Computed values

With DFT (LDA), we obtain for TiMo3S4Se4 [P3m1] a density of states within about 0.4 eV of the Fermi level of 0.155 states/eV per atom.
Calculations on the F(S) defect in Cu3AsS4 [P-43m] (1 in 16) with DFT (PBEsol) (remark: doubtful: the average over energy may be far from the value at the Fermi level itself, and can even change the other way) yield a density of states within about 0.4 eV of the Fermi level of 0.375 states/eV per atom.
Calculations on HfWTi2C4 [R-3m] with r2SCAN-L yield a density of states within about 0.4 eV of the Fermi level of 0.274 states/eV per atom.
With TM, we obtain for the As(Ge) defect (site 2 of 7) in SnGe6 [Imm2] (1 in 24) a density of states within about 0.4 eV of the Fermi level of 0.172 states/eV per atom.
With hybrid DFT (HSE06), we obtain for Ti4TaV3Si8 [Pmm2] a density of states within about 0.4 eV of the Fermi level of 0.406 states/eV per atom.
Calculations on the Se(W)[0] defect (next to 5 S and 1 Se) in Nb2W2S7Se [P1] (24-atom cell) with r2SCAN+D3(BJ) yield a density of states within about 0.4 eV of the Fermi level of 0.320 states/eV per atom.
With DFT (r2SCAN), we obtain for the Ge(Al) defect in BaMgPdAl [R3m] (1 in 8) a density of states within about 0.4 eV of the Fermi level of 0.657 states/eV per atom.
With r2SCAN+rVV10, we obtain for Ti substituting for Zr (site 1 of 3) in Zr10Si7 [P-31m] (1 in 30) a density of states within about 0.4 eV of the Fermi level of 0.566 states/eV per atom.
Calculations on a neutral F interstitial in CrMn3S6 [R-3] (30-atom cell) with hybrid DFT (HSE06) yield a density of states within about 0.4 eV of the Fermi level of 0.245 states/eV per atom, a spin polarisation near the Fermi level of 93.83 %, a net spin moment of the cell of 26 μB and a largest spin moment on one atom of 3.878 μB.
With mBEEF, we obtain for LiBa3Ru2O9 [P-3m1] a density of states within about 0.4 eV of the Fermi level of 0.639 states/eV per atom.
With DFT (r2SCAN), we obtain for the Ag(Ir) defect (site 2 of 3) in WIr2Rh [Amm2] (1 in 16) a density of states within about 0.4 eV of the Fermi level of 0.596 states/eV per atom.
With DFT (r2SCAN), we obtain for Hf6C [P-31m] (remark: doubtful: the average over energy may be far from the value at the Fermi level itself, and can even change the other way) a density of states within about 0.4 eV of the Fermi level of 0.698 states/eV per atom.
Calculations on Sn substituting for Ga in Zr4GaAl [P4/mcc] (1 in 4) with hybrid DFT (HSE06) yield a density of states within about 0.4 eV of the Fermi level of 0.780 states/eV per atom.
With hybrid DFT (HSE06), we obtain for the Mg(Au) defect in Ni2AuSn4 [R-3m] (1 in 4) a density of states within about 0.4 eV of the Fermi level of 0.297 states/eV per atom.
Calculations on the La(i)[0] defect in LaNiGe [P4/nmm] (24-atom cell) with DFT (PBEsol) yield a density of states within about 0.4 eV of the Fermi level of 0.756 states/eV per atom.
Calculations on In2Ga6N7Sb [Pm] with hybrid DFT (HSE06) yield a density of states within about 0.4 eV of the Fermi level of 0.077 states/eV per atom.